Computed values

When C3H6N8 (P-1, No. 2) is calculated with HSE06+D3(BJ) (remark: doubtful), the hole conductivity effective mass (directional harmonic mean) is 2.588 m₀.

We ran DFT (PBEsol) on CdZnGeSe4 (I-4, No. 82) (-3% isotropic strain within the (001) plane) and found that its hole conductivity effective mass (directional harmonic mean) is 0.496 m₀, its strain energy is 12.15 meV/atom and its direction-averaged in-plane stress σip (positive for tension) is -2.635 GPa.

When HfZr2S3Se3 (Cm, No. 8) is calculated with r2SCAN+D3(BJ), the hole conductivity effective mass (directional harmonic mean) is 0.350 m₀.

When Mg2CdZn2Se5 (I-4m2, No. 119) (uniaxial [100] strain of +2.4%) is calculated with DFT (PBEsol), the hole conductivity effective mass (directional harmonic mean) is 0.342 m₀, the strain energy is 2.304 meV/atom and the uniaxial stress σ (positive in tension) is 1.278 GPa.

We ran LDA (VWN) on PbTaNO2 (P4/mmm, No. 123) (cell parameters taken from BaTaNO2) and found that its hole conductivity effective mass (directional harmonic mean) is 0.356 m₀.

When RbLiH2Br2Cl2 (C2, No. 5) (uniaxial [010] strain of -2.4%) is calculated with r2SCAN meta-GGA, the hole conductivity effective mass (directional harmonic mean) is 1.718 m₀.

When NaLi2LuP2 (P-3m1, No. 164) is calculated with r2SCAN meta-GGA, the hole conductivity effective mass (directional harmonic mean) is 0.318 m₀.

We ran TASK on Kr (Fm-3m) (at 3 GPa) (remark: doubtful) and found that its hole conductivity effective mass (directional harmonic mean) is 1.528 m₀.

We ran WC on Y2SnTe4 (P-1) (P-1 order) (remark: doubtful) and found that its hole conductivity effective mass (directional harmonic mean) is 0.550 m₀.

When C12H4F4Cl2Se2 (P-1, No. 2) is calculated with DFT-LDA (remark: doubtful), the hole conductivity effective mass (directional harmonic mean) is 1.056 m₀.

When RbInI4O12 (C2) (-0.5% biaxial strain in the (001) plane) is calculated with DFT (PBEsol) (remark: doubtful), the hole conductivity effective mass (directional harmonic mean) is 2.387 m₀.

When SnGeSe4 (P-42c, No. 112) is calculated with TASK, the hole conductivity effective mass (directional harmonic mean) is 0.457 m₀.

When As2SSe2 (C2/m) is calculated with rMS-RPBEl, the hole conductivity effective mass (directional harmonic mean) is 0.442 m₀ and the median of the optical transition energies is 3.038 eV.

We ran r2SCAN+rVV10 on In2YAl2N5 (I-4m2, No. 119) and found that its hole conductivity effective mass (directional harmonic mean) is 0.769 m₀.

We ran r2SCAN meta-GGA on In3GaTa4O16 (C2, No. 5) and found that its hole conductivity effective mass (directional harmonic mean) is 2.222 m₀.

When C6H2B2Cl2O4 (P-1) is calculated with PBEsol+D3(BJ) (remark: doubtful), the hole conductivity effective mass (directional harmonic mean) is 2.023 m₀.

When Si2H4O2SSe (Pc, No. 7) (P = 3 GPa) is calculated with GLLB-SC, the hole conductivity effective mass (directional harmonic mean) is 2.356 m₀.

When COS (carbonyl sulfide) (R3m, No. 160) (under biaxial strain of +2% in the (10-10) plane, other dimensions fixed) is calculated with TASK (remark: doubtful), the hole conductivity effective mass (directional harmonic mean) is 5.361 m₀.

When SnGeSi2O8 (Pm, No. 6) (cell parameters taken from TiGeSi2O8) is calculated with mTASK, the hole conductivity effective mass (directional harmonic mean) is 1.331 m₀.

When Rb2SnSb2 (Ibam, No. 72) is calculated with DFT (PBEsol), the hole conductivity effective mass (directional harmonic mean) is 0.821 m₀, the polycrystalline shear modulus in the Voigt-Reuss-Hill approximation is 5.03 GPa, the VRH-averaged elastic modulus E is 13.58 GPa, the polycrystalline Poisson's ratio ν (Hill average) is 0.350 and the longitudinal wave velocity of the polycrystalline aggregate is 2.285 km/s.

We ran AM05 on α-quartz GeO2 (P3121) (-3% uniaxial strain along [0001]) (remark: doubtful) and found that its hole conductivity effective mass (directional harmonic mean) is 4.073 m₀.

We ran DFT (PBEsol) on TiGeO4 (I-4) (+1.5% biaxial strain in the (001) plane, other dimensions held) (remark: doubtful) and found that its hole conductivity effective mass (directional harmonic mean) is 3.047 m₀.

We ran BLYP on Mg4CdSnS6 (P2/m) (on the lattice of Mg4CdZnS6) and found that its hole conductivity effective mass (directional harmonic mean) is 0.587 m₀.

When YSc2Al2N5 (C2/m, No. 12) (-1% isotropic strain within the (001) plane) is calculated with r2SCAN meta-GGA, the hole conductivity effective mass (directional harmonic mean) is 0.480 m₀, the strain energy is 3.627 meV/atom and the direction-averaged in-plane stress σip (positive for tension) is -5.108 GPa.

When In5AlP6 (Pm, No. 6) (+1.5% isotropic strain within the (010) plane) is calculated with DFT (PBEsol), the hole conductivity effective mass (directional harmonic mean) is 0.145 m₀, the strain energy is 4.564 meV/atom and the direction-averaged in-plane stress σip (positive for tension) is 1.986 GPa.

When B7As3Sb4 (R3) is calculated with DFT (PBEsol), the hole conductivity effective mass (directional harmonic mean) is 0.226 m₀.

We ran HISS on C10H8As3O6V (C2, No. 5) (remark: doubtful) and found that its hole conductivity effective mass (directional harmonic mean) is 2.972 m₀.

We ran r2SCAN meta-GGA on AgHg2AlSe4 (I-42m, No. 121) (remark: doubtful) and found that its hole conductivity effective mass (directional harmonic mean) is 0.222 m₀.

When C2Cl4N3P (Cmcm, No. 63) (P = 1.5 GPa) is calculated with r2SCAN+D3(BJ), the hole conductivity effective mass (directional harmonic mean) is 1.571 m₀.

When Ca2Ta2O7 (Fd-3m) (+1% uniaxial strain along [110]) is calculated with LAK, the hole conductivity effective mass (directional harmonic mean) is 1.821 m₀, the strain energy is 0.964 meV/atom and the uniaxial stress σ (positive in tension) is 2.624 GPa.

We ran TASK on Li2Ge2Te3 (C2/m, No. 12) and found that its hole conductivity effective mass (directional harmonic mean) is 0.115 m₀.

We ran SOGGA11 on TiSOCl6 (P-1, No. 2) (-1% isotropic strain within the (001) plane) and found that its hole conductivity effective mass (directional harmonic mean) is 2.979 m₀.